HSE06 run on amorphous gallium zinc oxide (1:5 Ga:Zn) with one O replaced by F, on a fourfold-coordinated O site with Zn neighbors at 1.89, 1.94, 1.96 and 2.19 Å in the defect-free host (remark: a learned potential made the glass; not checked against measurements; one site in one model) finished: Fermi level, counted upwards from the conduction band minimum, at which the ion takes two electrons and parts into a neutral O vacancy and a distant ion (charge +1) = 0.02 eV
HSE06 run on O-site F dopant in amorphous InGaZnO (In/Ga/Zn = 1/4/1), site: O, original bonds: O–Ga 1.83 Å, O–Ga 1.92 Å, O–Ga 2.15 Å (remark: a learned potential made the glass; not checked against measurements; one site in one model) finished: Fermi level, counted upwards from the conduction band minimum, at which the ion takes two electrons and parts into a neutral O vacancy and a distant ion (charge +1) = 0.27 eV
DD-PBE0 run on amorphous indium zinc oxide (2:1 In:Zn) with one O replaced by Cl, averaged over sites (remark: a learned potential made the glass; not checked against measurements; the sites that gave a value needn't be typical; some of the neutral vacancies are shallow in r2SCAN, and may ionise in a larger cell) finished: Fermi level, counted upwards from the conduction band minimum, at which the ion takes two electrons and parts into a neutral O vacancy and a distant ion (charge +1) = 0.56 eV
HSE06 run on O-site F dopant in amorphous InGaZnO (In/Ga/Zn = 4/1/1), site: O, original bonds: O–In 2.07 Å, O–In 2.10 Å, O–In 2.23 Å (remark: a learned potential made the glass; not checked against measurements; one site in one model; includes a lasting rearrangement of the glass) finished: Fermi level, counted upwards from the conduction band minimum, at which the ion takes two electrons and parts into a neutral O vacancy and a distant ion (charge +1) = 0.82 eV